First-principles data

[DFT (r2SCAN)] Nb-Mo-Ag-Al compound NbMoAgAl5 [Pmm2]: ρ_calc = 5.731 g cm⁻³, mean nearest-neighbour distance = 2.669 Å, length of lattice vector a = 3.725 Å, b = 3.810 Å, c-axis length = 8.813 Å, mean Ag-site bond distance (CN = 12) = 2.825 Å